We ran r²SCAN+D3(BJ)-ATM on Cd$_3$Zn$_2$S$_4$Se [R3m] and found that its hole conductivity effective mass (directional harmonic mean) is 0.426 m_0.
When SrAlGaTe$_4$ [I222] is calculated with r2SCAN, the conduction-band effective mass is 0.27 m_0.